Calculated properties

[harmonic transition-state theory on RPBE//rev-vdW-DF2] reaction cyclo[CH₂CH₂CH₂CHCH]* → cyclo[CH₂CH₂CHCHCH]* + H* on Ni/Si-terminated NiSi(010) (axes b < a < c) (remark: the saddle has no imaginary mode on a rigid slab; the barrier may be too low, as DFT didn't follow the whole path): log10(k1/s⁻¹), forward step, T = 200 °C = -0.6, log10(k1/s⁻¹), forward step, T = 300 °C = 1.6, log10(k1/s⁻¹), forward step, T = 400 °C = 3.1, log10 kb (s⁻¹ per site, unit coverages) at 300 °C = 4.9, log₁₀ of the surface reaction probability per collision from the gas phase at 300 °C = -9.8
[harmonic transition-state theory on rev-vdW-DF2] the reaction SiH3CH3* → SiH2CH3* + H* on Si-terminated Mo3Si(110) precovered with 7.4 Br per nm², 1.35 nm² cell (remark: this method missed its lab check on clean surfaces' barriers; the layer rearranges into a higher form than its reference, and a lower one may exist): log10(k1/s⁻¹), forward step, T = 200 °C = 1.3, log10(k1/s⁻¹), forward step, T = 300 °C = 2.9, log10(k1/s⁻¹), forward step, T = 400 °C = 4.1, log10 kb (s⁻¹ per site, unit coverages) at 300 °C = 7.3, decadic logarithm of the reactive sticking coefficient at 300 °C in the absence of blocking by the layer = -10.0
[harmonic transition-state theory on r2SCAN+rVV10//rev-vdW-DF2] dissociation of adsorbed C₂H₂ into adsorbed CHC and H on Al/Rh-terminated RhAl(110) with 15.8 preadsorbed Al atoms per nm², cell cross-section 1.01 nm^2 (remark: the same calculation in rev-vdW-DF2 missed its lab check on clean surfaces' barriers; the surface itself rearranges): log10(k1/s⁻¹), forward step, T = 200 °C = -5.3, log10(k1/s⁻¹), forward step, T = 300 °C = -2.1, log10(k1/s⁻¹), forward step, T = 400 °C = 0.2, log₁₀ of the surface reaction probability per collision from the gas phase at 300 °C = -0.7
[harmonic transition-state theory on optB88-vdW//rev-vdW-DF2] reaction AlH2(acac)* → AlH(acac)* + H* on Al-terminated Ni2Al3(10-11), acac: acetylacetonate (remark: the same calculation in rev-vdW-DF2 missed its lab check on barriers; a bond is so stretched that an adsorbate may be little more than its pieces): log10(k1/s⁻¹), forward step, T = 200 °C = 9.1, log10(k1/s⁻¹), forward step, T = 300 °C = 9.8, log10(k1/s⁻¹), forward step, T = 400 °C = 10.4
[harmonic transition-state theory on RPBE//rev-vdW-DF2] surface reaction BH₂OC(CH₃)(CHC(CH₃)(O))_ads → acac_ads + BH₂_ads on Ru(10-11), acac: acetylacetonate (remark: a lower, chelated state may have been missed): log10(k1/s⁻¹), forward step, T = 200 °C = 3.1, log10(k1/s⁻¹), forward step, T = 300 °C = 4.8, log10(k1/s⁻¹), forward step, T = 400 °C = 6.0
[harmonic transition-state theory on optB88-vdW//rev-vdW-DF2] elementary step CH₃C* → CH₃* + C* on RuAl(110) with mixed Al/Ru termination (remark: the same calculation in rev-vdW-DF2 missed its lab check on barriers): log10(k1/s⁻¹), forward step, T = 200 °C = -4.6, log10(k1/s⁻¹), forward step, T = 300 °C = -1.5, log10(k1/s⁻¹), forward step, T = 400 °C = 0.6, log10 kb (s⁻¹ per site, unit coverages) at 300 °C = 3.5
[harmonic transition-state theory on rev-vdW-DF2] AlCl₃* → AlCl₂* + Cl* on Sc-precovered Al/Sc-terminated Al₃Sc(111) (10.3 Sc/nm²), cell cross-section 1.16 nm^2 (remark: this method missed its lab check on clean surfaces' barriers; the program warned about an electronic state; an adsorbed state may be short-lived; it may split as it lands; the surface itself rearranges; may be too fast, as any rise to the separated fragments isn't counted): log10(k1/s⁻¹), forward step, T = 200 °C = 11.0, log10(k1/s⁻¹), forward step, T = 300 °C = 11.3, log10(k1/s⁻¹), forward step, T = 400 °C = 11.6
[harmonic transition-state theory on r2SCAN+rVV10//rev-vdW-DF2] reaction Ir(CH2CHCHCH2)(Cp)* → Ir(Cp)* + CH2CHCHCH2* on Ir(100) (remark: the same calculation in rev-vdW-DF2 missed its lab check on barriers; the path may rise further; only an estimate, as no saddle converged): log10(k1/s⁻¹), forward step, T = 200 °C = -3.9, log10(k1/s⁻¹), forward step, T = 300 °C = -0.9, log10(k1/s⁻¹), forward step, T = 400 °C = 1.2, log10 kb (s⁻¹ per site, unit coverages) at 300 °C = -40.4, log₁₀ of the surface reaction probability per collision from the gas phase at 300 °C = -1.6
[harmonic transition-state theory on RPBE//rev-vdW-DF2] the reaction CH3CH2I* → CH2CH2I* + H* on Rh(111) precovered with 1.9 (EtCp) per nm², 1.57 nm² cell (remark: the barrier may be too high, as the path starts above the reactants' lowest state; only an estimate, as no saddle converged; may be too fast, as any rise to the separated fragments isn't counted; a reactant or product has no intact minimum; further bonds break past the saddle): log10(k1/s⁻¹), forward step, T = 200 °C = -3.1, log10(k1/s⁻¹), forward step, T = 300 °C = -0.4, log10(k1/s⁻¹), forward step, T = 400 °C = 1.5
[harmonic transition-state theory on rev-vdW-DF2] the reaction Mo(PhEt)2* + O* → Mo(cyclo[C(CHCH3)CHCHCHCHCH])(PhEt)* + OH* on Mo(111), PhEt: ethylbenzene (remark: this method missed its lab check on barriers; an adsorbate's ring lies on the surface, and has nearly left its metal): log10 k_fwd (s⁻¹ per site, unit coverages) at 200 °C = 6.1, log10 k_fwd (s⁻¹ per site, unit coverages) at 300 °C = 7.1, log10 k_fwd (s⁻¹ per site, unit coverages) at 400 °C = 7.9
[harmonic transition-state theory on optB88-vdW//rev-vdW-DF2] the reaction Hf(CH3)2Cp2* → Hf(CH3)Cp2* + CH3* on Hf/N-terminated HfN(100) (remark: the same calculation in rev-vdW-DF2 missed its lab check on barriers; an adsorbed state has a lower form, perhaps behind a barrier): log10(k1/s⁻¹), forward step, T = 200 °C = 5.3, log10(k1/s⁻¹), forward step, T = 300 °C = 6.4, log10(k1/s⁻¹), forward step, T = 400 °C = 7.2
[harmonic transition-state theory on optB88-vdW//rev-vdW-DF2] surface step Al(N(CH₃)₂)I* → AlI* + N(CH₃)₂* on ZrAl₃(110) (D023 structure, Al-terminated) (remark: the same calculation in rev-vdW-DF2 missed its lab check on barriers): log10(k1/s⁻¹), forward step, T = 200 °C = 3.8, log10(k1/s⁻¹), forward step, T = 300 °C = 5.5, log10(k1/s⁻¹), forward step, T = 400 °C = 6.7, log10 kb (s⁻¹ per site, unit coverages) at 300 °C = 7.1
[harmonic transition-state theory on r2SCAN+rVV10//rev-vdW-DF2] surface reaction CH₃* → CH₂* + H* over η2-CuAl(001) (Al/Cu termination, b < c < a setting) (remark: the same calculation in rev-vdW-DF2 missed its lab check on barriers): log10(k1/s⁻¹), forward step, T = 200 °C = -6.4, log10(k1/s⁻¹), forward step, T = 300 °C = -3.1, log10(k1/s⁻¹), forward step, T = 400 °C = -0.9, log10 kb (s⁻¹ per site, unit coverages) at 300 °C = 2.5
[harmonic transition-state theory on RPBE//rev-vdW-DF2] SiH₂Br₂* dissociation to SiH₂Br* + Br* over Si-terminated HfSi(210) (lattice constants b < c < a) (remark: it probably has a faster way to split): log10(k1/s⁻¹), forward step, T = 200 °C = 11.2, log10(k1/s⁻¹), forward step, T = 300 °C = 11.4, log10(k1/s⁻¹), forward step, T = 400 °C = 11.5, log10 kb (s⁻¹ per site, unit coverages) at 300 °C = 5.6, log₁₀ of the surface reaction probability per collision from the gas phase at 300 °C = 0.0
[harmonic transition-state theory on optB88-vdW//rev-vdW-DF2] elementary step SiH₃N(CH₃)₂(ads) → SiH₂N(CH₃)₂(ads) + H(ads) on CsCl-structured RuSi(110) terminated by both Ru and Si, at CO precoverage of 6.2 nm⁻², cell cross-section 0.97 nm^2 (remark: the same calculation in rev-vdW-DF2 missed its lab check on clean surfaces' barriers; the surface itself rearranges; an adsorbed state may be short-lived; may be too fast, as any rise to the separated fragments isn't counted): log10(k1/s⁻¹), forward step, T = 200 °C = 7.0, log10(k1/s⁻¹), forward step, T = 300 °C = 8.1, log10(k1/s⁻¹), forward step, T = 400 °C = 8.8
[harmonic transition-state theory on optB88-vdW//rev-vdW-DF2] N(CH₃)₂* → CH₃NCH₂* + H* on Al/Cu-terminated θ-CuAl₂(101) (remark: the same calculation in rev-vdW-DF2 missed its lab check on barriers): log10(k1/s⁻¹), forward step, T = 200 °C = -1.4, log10(k1/s⁻¹), forward step, T = 300 °C = 1.2, log10(k1/s⁻¹), forward step, T = 400 °C = 3.0, log10 kb (s⁻¹ per site, unit coverages) at 300 °C = 4.5